First-principles data

crystal; space group; case; method; remark; result
tetragonal (P42/nmc) Hf0.5Zr0.5O2 with uncompensated vacancies on 3.12% of the O sites; -; clamped to the polar phase's (111) plane at +2% biaxial strain, in its own lowest orientation, one quasi-random Hf16Zr16O62 cell; r2SCAN+rVV10; "this method missed its lab check; the tetragonal cell is distorted, and is tetragonal only on average"; "orientationally averaged static dielectric constant, clamped cell 35.3; static ε^S33 in the film frame, fourfold axis at ~55° to the film normal 35.6; smallest principal static relative permittivity, strain-clamped 18.9; middle eigenvalue of the static dielectric tensor at fixed strain 41.0; largest eigenvalue of the static dielectric tensor at fixed strain 46.0"
AbA BaB AbA BaB polytype of 4-layer WS2; -; sites lettered from the bottom, anions in capitals; optB86b-vdW; not checked against measurements; "van der Waals gap between the facing atomic planes of layers 1 and 2 from the bottom 3.073 Å; van der Waals gap between the facing atomic planes of layers 2 and 3 from the bottom 3.072 Å; van der Waals gap between the facing atomic planes of layers 3 and 4 from the bottom 3.073 Å"
amorphous Si3N4 with 4.3 F and 4.3 NH per nm²; -; Mo(CO)6 adsorbed, 1.16 nm² cell; transition-state theory on rev-vdW-DF2//r2SCAN+rVV10; "not checked against measurements; one patch of a glass that a learned potential made; the slab has a lower form"; log10 of the first-order rate constant for molecular desorption in s⁻¹ at 150 °C 12.3
bare α-Al2O3(0001); -; "surface O atom (bonded to 3 Al, and to Zr of the adsorbate; level with the adsorbate-free surface's top heavy atom; one of 3 alike) beside intact adsorbed Zr(NEtMe)4, coverage 0.73 per nm²"; PBEsol ΔSCF on r2SCAN+rVV10 geometries; its lab check passed, but had no case like this; "O 1s XPS binding energy referred to the vacuum level of the surface before adsorption and calibrated to a single measured peak 535.78 eV; O 1s relative binding energy (substrate line set to zero) 0.31 eV"
aqueous Si–H oxidation of Si(OH)2F-H with peracetic acid as the oxidant; -; 3 further explicit waters, etchant at 1 mol/L, multistep oxidation; PBE0-D3(BJ)/SMD//B3LYP-D4; this method missed its lab check; "Gibbs free energy of the reactant complex relative to the separated reactants at 25 °C 10.4 kJ mol⁻¹; first transition-state free energy with respect to infinitely separated reactants (silicon–oxygen bond formation and hydrogen transfer, 25 °C) 41.9 kJ mol⁻¹; ΔG of the adduct intermediate with respect to the separate reactants at 25 °C 39.2 kJ mol⁻¹; ΔG(TS2) vs. separated reactants (H–O forming, Si–H and O–O breaking, 25 °C) 71.1 kJ mol⁻¹; Gibbs free energy change from the separated reactants to the product complex at 25 °C -436.5 kJ mol⁻¹"
indium aluminum arsenide (In3AlAs4); #215; tantalum at an interstitial site, an ordered alloy; G0W0@r2SCAN + r2SCAN+rVV10 relaxation energies; "a lower state may be missing; spin-orbit coupling matters here, and is left out; less sure for a partly filled d or f shell; a charge may not be stable; an unsure finite-size correction; not converged with the cell's size; not checked against measurements"; transition level ε(5+/4+) measured from the VBM 0.15 eV
Si2H6(ads) → SiH3SiH2(ads) + H(ads) on Mo(110) at a F precoverage of 7.1 nm⁻²; -; 1.12 nm² cell; optB88-vdW//rev-vdW-DF2; "the same calculation in rev-vdW-DF2 missed its lab check on clean surfaces' barriers; the barrier may be far too high, as the path may not begin at the reactant's lowest pose; the layer rearranges into a higher form than its reference, and a lower one may exist"; saddle-point energy with respect to the gaseous reactant -1.75 eV
bare Mo(110) as against amorphous SiO2 with 4.1 × 10¹⁴ OH/cm²; -; initial uptake of methoxo(methyl)bis(methylcyclopentadienyl)hafnium with no inhibitor, precursor at 10 Pa; transition-state theory on rev-vdW-DF2//r2SCAN+rVV10 (no better than guessing on published processes); "this method missed its lab check on sticking probabilities; first steps on ideal surfaces, not a film's selectivity; one patch of a glass that a learned potential made; the reference surface relaxed to a lower form; the slab has a lower form; this approach missed its lab check on selectivity; uptake on Mo(110) may be too high"; "orders of magnitude by which uptake on Mo(110) is faster than on SiO2 at 150 °C 0.1; orders of magnitude by which uptake on Mo(110) is faster than on SiO2 at 250 °C 0.9; orders of magnitude by which uptake on Mo(110) is faster than on SiO2 at 350 °C 1.9"
Ti substituting for one Al atom at a depth of 1.1 Å in Al-terminated Al3Ti(110); -; -; r2SCAN+rVV10 on rescaled rev-vdW-DF2 geometries; the same calculation in rev-vdW-DF2 missed its lab check on pure metals; "Ti_Al defect formation energy with chemical potentials from solid Ti and solid Al 0.34 eV; E_seg (vs. equivalent site 4.0 Å deep, negative when this site is preferred) 0.02 eV"
gas-phase ligand exchange between HfCl4 and Al(C2H5)3 to form Hf(C2H5)Cl3 and Al(C2H5)2Cl; -; -; ωB97X-D3(BJ); -; "Hf–Cl bond distance (reacting bond, first reactant) 2.31 Å; Mayer bond index for the Hf-Cl bond that reacts in the first reactant 1.17; q_Hirshfeld(Hf) in the first reactant 0.66 e; bond distance d(Al–C) (reactant 2, reacting bond) 1.96 Å; Mayer bond order of the second reactant's reacting aluminum–carbon bond 1.03; Hirshfeld charge at the Al center of the second reactant 0.57 e"
V_O defect in the interface region of a-Al2O3 on a-InGa3Zn2O8; -; 2.0 Å into the amorphous Al2O3 from interface 1, total charge +2, reaction: H in the O vacancy + H on a nearby anion → the vacancy + H2; HISS; "one path at one site in one model; not checked against measurements"; "forward reaction barrier 1.84 eV; reverse activation energy 0.63 eV; reaction energy ΔEr (EFS − EIS) 1.21 eV"
SiCl3CH3* → SiCl2CH3* + Cl* on the Si-terminated tetragonal MoSi2(112) surface; -; -; r2SCAN+rVV10//rev-vdW-DF2; the same calculation in rev-vdW-DF2 missed its lab check; "Ea from the adsorbed reactant 0.93 eV; saddle-point energy with respect to the gaseous reactant 0.47 eV"
Ti-doped polar orthorhombic HfO2 (Pca2₁) with Ti on 6.25% of cation sites; -; (111) film at -1% biaxial strain, one quasi-random Hf30Ti2O64 cell, uniform polarization reversal through the tetragonal structure; HSE06 on r2SCAN+rVV10 geometries; the tetragonal structure is distorted; calculated band gap Eg (at the transition state) 4.99 eV
aqueous half-reaction [Pt(OH)2(H2O)4]²⁺ + 2 H⁺ + 2 e⁻ ⇌ [Pt(H2O)4]²⁺ + 2 H2O; -; -; PBE0-D3(BJ)/SMD//B3LYP-D4 with no outer waters; "the same calculation in ωB97M-V/SMD missed its lab check; the method's mean absolute error on like measurements is 0.38 V"; standard reduction potential vs. SHE 1.19 V
V_O+2H complex in a-InGaZnO (In:Ga:Zn = 4:2:3); -; mean over sites; HISS + transition-state theory with r2SCAN prefactors; "a learned potential made the glass; not checked against measurements; in r2SCAN it would probably ionise first at some sites"; "base-10 logarithm of the transition-state-theory rate (per second) of the lowest-barrier H hop between metal neighbors, q = 0, 100 °C 3.3; base-10 logarithm of the transition-state-theory rate (per second) of the lowest-barrier H hop between metal neighbors, q = 0, 250 °C 6.1; base-10 logarithm of the transition-state-theory rate (per second) of the lowest-barrier H hop between metal neighbors, q = 0, 400 °C 6.9"
CrO⁺ formation from gaseous CrOCl⁺ by neutral loss of Cl; -; -; ωB97M-V//ωB97X-D3(BJ); "not checked against measurements; a ground state's spin is unsure"; 0 K dissociation energy 3.08 eV
Cl diffusion along the coincidence interface of Mo(110) with Ti-terminated TiN(111); -; matched at 14:13 surface cells, rotated by 0.8°, TiN strained by 0.2% and -2.7%; DFT (PBEsol); "the same calculation in r2SCAN missed its lab check; an idealized interface"; "Ea along [-111], with any defect formation energy included 2.55 eV; Ea along [1-12], with any defect formation energy included 2.55 eV; activation energy in the easiest direction minus the bulk value -0.61 eV; segregation-corrected activation energy difference, Qgb + E_seg − Q_bulk (easiest direction) -1.95 eV"
CaAu2Ge2; I4/mmm; r2SCAN structure; hybrid DFT (HSE06); -; average carrier speed at the Fermi level 11.1 ×10⁵ m/s
clean (111) facet of Cu; -; "reaction [C5H7O2]* + Ta(NMe2)5 → NMe2* + [C5H7O2]Ta(NMe2)4* (Ta(NMe2)5 = pentakis(dimethylamido)tantalum) at a full inhibitor layer of acetylacetone (enol) (bound by Hacac → C5H7O2* + ½ H2; 2.7 per nm²), less one molecule per cell,, 1.48 nm² cell, gas at 10 Pa"; transition-state theory on r2SCAN+rVV10; "not checked against measurements; from a constrained structure, not a true saddle; with estimated vibrations"; "log10(A / s⁻¹) for the reaction from the adsorbed state at 250 °C 14.1; lg(k/s⁻¹) for the reaction starting from the adsorbed state, 250 °C 6.1"
aqueous conversion of [Ga(HO2)(OH)(H2O)4]⁺ (octahedral, singlet, ligand bound by 1 O, protonated at O) to [Ga(HO2)(OH)(H2O)3]⁺ (trigonal bipyramidal, singlet, ligand bound by 1 O, protonated at O); -; "balanced by liquid water; ligand, in any protonation state: peroxide"; PBE0-D3(BJ)/SMD//B3LYP-D4 with no outer waters; not checked against measurements; standard Gibbs energy change (ΔG°, 25 °C) 7.2 kJ mol⁻¹
bare (001) surface of monoclinic HfO2; -; C atom (bonded to 3 H and C) of intact adsorbed acetic acid, coverage 0.95 per nm²; r2SCAN ΔSCF on r2SCAN+rVV10 geometries; "not checked against measurements; the surface is metastable, as it has a lower form; at best metastable, as a reacted form is lower; a bond of the surface opens"; "C 1s core-level shift with respect to C bound to 3 H and another C in gaseous AcOH -1.11 eV; ΔBE_initial-state(C 1s) vs. C bonded to 3 H and C in AcOH(g) 0.16 eV; core-hole screening contribution to the C 1s binding energy shift with respect to C bound to 3 H and another C in gaseous AcOH -1.27 eV"
gas-phase reaction MgCp(OiPr) → MgCp + OiPr; -; -; CCSD(T)//PBE0-D3(BJ); not checked against measurements; bond dissociation enthalpy (BDE) at 298 K 410.5 kJ mol⁻¹
amorphous 1:1:4 indium-gallium-zinc oxide; -; In atom (bonded to 6 O at 2.03 to 2.33 Å), defect-free, quenched sample 3; HSE06 on r2SCAN geometries; "such values missed their lab check, which had only other elements; a learned potential made the glass"; ¹¹⁵In quadrupole coupling C_Q (eQV_zz/h) -326 MHz
Cl substituting for Co at the Σ3 (112)[1-10] symmetric tilt grain boundary in fluorite CoSi2; -; substituting on the most compressed Co site, one solute atom per 1.04 nm²; DFT (r2SCAN); not checked against measurements; solute binding energy relative to a substitutional site in bulk CoSi2, negative if bound 0.55 eV
the product complex of the gas-phase ligand exchange Cu(acac)2 + AlH3 → CuH(acac) + AlH2(acac); -; "doublet; acac: acetylacetonate"; ωB97X-D3(BJ); -; "r(Al–O) for the bond made in the reaction 1.84 Å; Al-O Mayer bond order (bond formed by the reaction) 1.33"
clean TiN(100) slab versus an a-Si3N4 slab with mixed termination (4.3 NH2 + 4.3 NH per nm²); -; "initial uptake of tricarbonyl(2,3-dimethylbutadiene)ruthenium after the inhibitor aniline (100 Pa; a layer with a one-molecule gap in each cell wherever it stays), precursor at 10 Pa"; transition-state theory on r2SCAN+rVV10 (no better than guessing on published processes); "this method missed its lab check on sticking probabilities; first steps on ideal surfaces, not a film's selectivity; one patch of a glass that a learned potential made; the limits are for a further step that takes 1 s or no time; the slab has a lower form; this approach missed its lab check on selectivity; uptake on TiN(100) is rough"; "lower limit of log10 of the uptake rate on TiN(100) over that on Si3N4 at 150 °C -10.6; lower limit of log10 of the uptake rate on TiN(100) over that on Si3N4 at 250 °C -9.3; lower limit of log10 of the uptake rate on TiN(100) over that on Si3N4 at 350 °C -8.2; upper bound on log10(r_TiN(100)/r_Si3N4) at 150 °C 2.3; upper bound on log10(r_TiN(100)/r_Si3N4) at 250 °C 1.4; upper bound on log10(r_TiN(100)/r_Si3N4) at 350 °C 0.8"
WC; P-6m2; free-standing 0.83 nm diameter [10-10] nanowire, 26 atoms per repeat, as W13C13; DFT (r2SCAN); magnetic here, unlike the bulk, perhaps spuriously; "average relaxation-induced bond strain with respect to the ideal as-cut geometry -3.1 %; greatest width of the nanowire between atomic centres 7.4 Å"
lithium calcium tantalum oxide (Li2Ca2Ta3O10); #139; r2SCAN structure; r2SCAN+SOC; -; average carrier speed at the Fermi level 5.41 ×10⁵ m/s
gas-phase reaction GeCl2(SMe2) → GeCl2 + Me2S; -; -; a collision-limit estimate on ωB97M(2)//PBE0-D3(BJ); not checked against measurements; "upper-bound log10 k(p→∞) at 200 °C, with k in s⁻¹ 9.5; upper-bound log10 k(p→∞) at 300 °C, with k in s⁻¹ 10.9; upper-bound log10 k(p→∞) at 400 °C, with k in s⁻¹ 11.9"
the reaction cyclo[C(CH2)CHCHCHCH]* → cyclo[C(CH)CHCHCHCH]* + H* on Ir(111); -; -; RPBE//rev-vdW-DF2; -; "Ea from the adsorbed reactant 1.19 eV; saddle-point energy with respect to the gaseous reactant -0.76 eV"
Si(001)-(2×1) slab with the remaining surface sites passivated by hydrogen; -; "band of the bend of GeH bonded to Ge and two Si (the higher in wavenumber of 2 such; one mode per cell) at the reacting site after the step H2O(g) → OH* + H* (at the two atoms of one dimer (bare Ge and bare Ge)), 2.4 nm² cell"; DFT (PBEsol); "not checked against measurements; the product may have lower forms"; IR intensity per cell with the field normal to the surface 0.0 km/mol
H_i in a-In-Zn-O (In:Zn = 2:1); -; charge -1, with H bonded to In at 1.83 Å, In at 2.08 Å, In at 2.37 Å, and 2.42 Å from the nearest O; DFT (r2SCAN); "a learned potential made the glass; this method's wavenumbers just missed their lab check"; "top harmonic frequency among the H vibrations 1396 cm^-1; QB(H) -0.44 e"